{"compound": "low-cristobalite SiO2 (101) facet terminated by single silanols at 4.9/nm²", "system": "surface O atom (bonded to H and Si, and to Hf of the adsorbate; level with the adsorbate-free surface's top heavy atom) beside the adsorbed product of the step O-HfCl2(OH)* + H2O → O-HfCl(OH)2* + HCl (earlier: HfCl4 binds at O-H and loses Cl as HCl, then H2O replaces the grafted group's Cl with OH, releasing HCl), coverage 0.61 per nm²", "method": "r2SCAN ΔSCF on r2SCAN+rVV10 geometries", "remark": "its lab check passed, but had no case like this; the product may have lower forms", "oxygen 1s ionisation energy referred to the adsorbate-free surface's vacuum level after calibration against a single measured line [eV]": 539.69, "O 1s core-level shift with respect to the substrate line [eV]": 1.71, "initial-state contribution to the O 1s core-level shift relative to the substrate peak [eV]": 1.41, "final-state (screening) contribution to the O 1s binding energy shift from the substrate line [eV]": 0.30}